First-principles data

NiTlTe (space group C2/m, No. 12) by PBEsol => volume per atom 24 Å3/atom